| formula | symmetry | method | remark | formation energy [eV/atom] |
|---|---|---|---|---|
| W3Al | Pm-3n | r²SCAN | - | -0.08 |
| half-Heusler NbFeSb | - | GGA-PBE | - | -0.33 |
| In5P2As2Sb | R3m | GGA-PBEsol | - | -0.14 |
| B4N3P | P3m1 | PET-OMat-S (machine-learned potential) | - | -0.65 |
| Mn5Ga3B | P6_3/mcm | GGA-PBE | - | -0.12 |
| Mg2HgIn2Bi | Pm | GGA-PBE | doubtful: it includes the strain energy of another functional's geometry | -0.06 |
| InAlN2 | P3m1 | GGA-PBE | - | -0.53 |
| Co3Pd3Sb2 | P4mm | GGA-PBEsol | - | -0.11 |